{"compound": "orthorhombic NbV₃Ni₈", "space_group": "Immm, #71", "system": "biaxially strained by +1% in the (001) plane", "method": "DFT (PBEsol)", "remark": "without LO-TO splitting", "ω_max(Γ) [cm⁻¹]": 285}
{"compound": "rhombohedral ordered AlAs₀.₂Sb₀.₈", "space_group": "R3m, #160", "method": "hybrid DFT (HSE06)", "remark": "without LO-TO splitting", "ω_max(Γ) [cm⁻¹]": 363}